Task: estimate the HSE06-D3(BJ)//r²SCAN+rVV10 with a ωB97M-V cluster correction result for the reaction N-Ta(NMe2)4* + NH3 + NH3 → N-Ta(NH2)(NMe2)3* + HNMe2 + NH3 (co-reactant's ligand exchange; following N-H* + Ta(NMe2)5 → N-Ta(NMe2)4* + HNMe2; the grafted Ta is bonded to one NH of the surface) on β-Si3N4(0001) with 6.0 NH2 and 6.0 NH per nm² (1.50 nm² cell) (remark: r2SCAN+rVV10 missed its lab check on barriers).
Answer: E_a (from the adsorbed state) 0.98 eV, E_TS relative to the separated reactants 0.55 eV, reverse barrier from the adsorbed products 1.31 eV and overall E_a (max. rise from any state to a later state, incl. desorption) 0.98 eV

Q: What does HSE06 give for B-site Al complexed with a B-on-N antisite defect (Al_{B}–B_{N}) in h-boron nitride (P63/mmc) (at the measured lattice, charge -1, spin 1/2, about Cs symmetry, nucleus: B with 2 N at 1.46 Å and 1 B at 1.62 Å, 1.62 Å from the atom with the most spin, mean of 2 alike) (remark: in a test radical the isotropic part was over 25% off the all-electron value)?
A: The ¹¹B Fermi contact term A_iso is -18.4 MHz and the A_dip(¹¹B) (A∥ = A_iso + 2A_dip) is 4.38 MHz.

Task: estimate the HSE06 result for vanadium (V, which isn't a vacancy) on Sb's site in BiSbTe3 (P2/m) (an ordered alloy) (remark: this charge state isn't settled).
Answer: nearest-neighbor V-Te distance (charge state -1) 2.90 Å and vanadium displacement from the lattice site in the -1 charge state 0.19 Å

Q: What does B3LYP-D4/C-PCM give for the first intermediate in the aqueous cleavage of the Si-Sb bond of Si(OH)3-SbH2 (a cluster model of antimony-doped silicon) by HF2⁻ (3 further explicit waters, etchant at 1 mol/L, associative path; at this point: adduct)?
A: The Si–Sb(leaving group) distance is 2.615 Å, the Si–F distance to the incoming group is 1.806 Å and the bond angle between the newly attached and departing groups is 86 deg.

Q: What does rev-vdW-DF2 give for AlH2I adsorbed on Al/Cu-terminated η2-CuAl (001) (b < c < a axis convention) (remark: this method missed its lab check on binding energies)?
A: The G_ads (harmonic), 10 Pa, 200 °C is -0.86 eV, the G_ads (harmonic), 10 Pa, 300 °C is -0.59 eV and the G_ads (harmonic), 10 Pa, 400 °C is -0.33 eV.

Q: What does HSE06 on r²SCAN geometries give for an O atom (bonded to 4 In at 2.09 to 2.21 Å) in amorphous In2O3 (defect-free, quenched sample 5) (remark: such values missed their lab check; a learned potential made the glass)?
A: The electric quadrupole coupling constant C_Q of the O-17 nucleus is 1.75 MHz.

Task: estimate the HSE06 + transition-state theory with a kT/h prefactor result for a Si dangling bond (backed by two Si and one O) near the interface of Al2O3 on Si(001) (0.6 Å into the Si from interface 1, the upper (001) face of Si against Al2O3, total charge 0, reaction: Si-H + NH3 → Si-NH2 + H2) (remark: one path at one site in one model; the bonds that change differ from those named; the products have a lower arrangement; not checked against measurements).
Answer: log10 k_−1 (k_−1 in s⁻¹, reverse step, ZPE-corrected) at 125 °C 6.1 and log10 k_−1 (k_−1 in s⁻¹, reverse step, ZPE-corrected) at 400 °C 9.1

Task: estimate the rev-vdW-DF2 result for the bond-breaking step H2O* → OH* + hydrogen adatom on iridium (211) with a preadsorbed CH2CHCH2 density of 1.8 nm⁻² (1.09 nm² cell) (remark: not checked against measurements).
Answer: reaction energy at infinite separation of the adsorbed species -0.74 eV

Task: estimate the r2SCAN result for an O atom (bonded to 3 In and 1 Ga; 2.87 Å from the defect) at an O vacancy holding one H (charge +1; as H on metal; the missing O was bonded to 2 In, 1 Ga and 1 Zn; nearest metals Ga at 1.9 Å, In at 2.3 Å, Zn at 2.5 Å, In at 2.7 Å and In at 3.9 Å) in a-InGaZnO (In:Ga:Zn = 4:1:1) (remark: such values missed their lab check; a learned potential made the glass).
Answer: electric quadrupole coupling constant C_Q of the O-17 nucleus -5.60 MHz and electric-field-gradient (EFG) asymmetry η 0.56

Task: estimate the PBEsol result for the band of the O-H stretch of hydrogen-bonded OH bonded to Hf and Si (one mode per cell) at the reacting site before the step O-HfCl3* + Me2NNH2 → O-HfCl2(NHNMe2)* + HCl (earlier: HfCl4 binds at O-H and loses Cl as HCl) on hydroxylated (101) face of α-cristobalite SiO2 with 4.9 OH nm⁻² present as single silanols (1.6 nm² cell) (remark: not checked against measurements; rough, from few k-points).
Answer: infrared band strength per cell, summed over the two in-plane axes 850 km/mol

Q: What does G0W0@ωB97X-D3(BJ)//ωB97X-D3(BJ) give for gaseous Y(MeCp) (name: (methylcyclopentadienyl)yttrium) (remark: not checked against measurements; a ground state's spin is unsure)?
A: The electron binding energy of occupied level 13, numbered downward from the highest with degenerate levels taken together is 21.5 eV, the electron binding energy of occupied level 14, numbered downward from the highest with degenerate levels taken together is 22.5 eV, the electron binding energy of occupied level 15, numbered downward from the highest with degenerate levels taken together is 24.0 eV, the electron binding energy of occupied level 16, numbered downward from the highest with degenerate levels taken together is 27.0 eV and the electron binding energy of occupied level 17, numbered downward from the highest with degenerate levels taken together is 33.1 eV.

Q: What does rev-vdW-DF2 give for the elementary step CH3CH(CH3)OH(ad) → CH3CH(CH3)O(ad) + H(ad) on acac-modified Rh(111) (ligand density 1.9 nm⁻²) (1.57 nm² cell, acac: acetylacetonate) (remark: the barrier may be too high, as the path starts above the reactants' lowest state)?
A: The O-H bond length in the transition state (breaking bond) is 1.53 Å, the imaginary frequency of the transition state (magnitude, rigid slab) is 544 cm⁻¹, the q_Bader(ads) at the TS is -0.26 e and the ΔZPE‡ (forward) is -0.25 eV.

Q: What does ωB97M-V/SMD//B3LYP-D4 give for the second transition state in the aqueous cleavage of the Zn-O bond of Zn(OH)(H2O)2-OIn(OH)2(H2O) (a cluster model of an oxide of In, Ga, Zn or Sn, such as IGZO or ITO) by H2O2 (keeping its O-O bond) (3 further explicit waters, etchant at 1 mol/L, a path on which the metal first binds the new group; at this point: H transfer)?
A: The Wiberg bond order (WBO) of the zinc–oxygen bond to the leaving group is 0.14, the IAO partial charge of the central Zn is 1.56 e and the q_IAO(leaving O) is -1.02 e.

Q: What does r²SCAN+rVV10 give for the etch step (*Si)(*SiH)Si(OH)2 + H2O(g) → (*SiH)Si(OH)3 + *SiH (H2O breaking the Si-Si back bond; once the site has reacted with 1 H2O) on slab of Si(110) whose top-layer atoms are each capped with one H (1.25 nm² cell) (remark: its k-points omit Γ, so the gap may be too wide)?
A: The slab valence band maximum (VBM) including surface states, relative to vacuum, before reaction is -5.18 eV and the slab conduction band minimum (CBM) including surface states, relative to vacuum, before reaction is -3.14 eV.

Task: estimate the r2SCAN result for a Zn atom (bonded to 4 O; 3.70 Å from the defect) at an O vacancy holding two H (charge +2; as one H on metal and a hydroxyl; the missing O was bonded to 2 Ga and 1 Zn; nearest metals Ga at 1.5 Å, Zn at 2.4 Å, Ga at 2.5 Å, Zn at 3.1 Å and Zn at 3.3 Å) in a-GaZnO (Ga:Zn = 1:1) (remark: not checked against measurements; a learned potential made the glass; without the cell's charged background, about 0.2 eV higher per unit of positive charge; with the core hole its sign may differ).
Answer: initial-state Zn 1s core-level shift (CLS) from the mean Zn binding energy in the defect-free film 0.35 eV and initial-state zinc 1s core-electron binding energy minus that of the same atom without the defect -0.09 eV

Q: What does HSE06 give for Mg-site Co (Co_{Mg}) in B1 magnesium oxide (net spin 1 μB at charge +2 and 0 μB at charge +1) (remark: the spin is unsure; such values missed their lab check)?
A: The relaxation energy in charge state +2, from the equilibrium geometry of charge state +1 is 0.92 eV, the dimensionless Huang–Rhys coupling constant S for the defect relaxing in charge state +2 from its charge +1 geometry is 12, the effective phonon energy at charge +2, +2/+1 configuration coordinate is 68 meV, the relaxation energy in charge state +1, from the equilibrium geometry of charge state +2 is 0.96 eV, the dimensionless Huang–Rhys coupling constant S for the defect relaxing in charge state +1 from its charge +2 geometry is 13 and the effective phonon energy at charge +1, +2/+1 configuration coordinate is 69 meV.